clean (100) surface of TiN, RuO4 adsorbed on a full inhibitor layer of ethanol (bound by EtOH → C2H5O* + ½ H2; 6.7 per nm²), less one molecule per cell,, 1.78 nm² of surface per supercell by r2SCAN+rVV10 => shortest distance from the molecule's O to the surface's Ti 1.72 Å, precursor Ru height above the top non-hydrogen atom of the undisturbed layer -2.1 Å, total Bader charge of the adsorbed molecule -1.88 e